Computed values

Mg2ZnO3 (space group P3m1) (+1.6% biaxial strain in the (0001) plane, other dimensions held) was studied in PBEsol+D3, where its calculated smallest direct gap equals 1.890 eV. Within PBE+U, hexagonal K3Na3CoO4 (space group P63mc, hexagonal) is found to have a largest spin moment on one atom of 2.620 μB.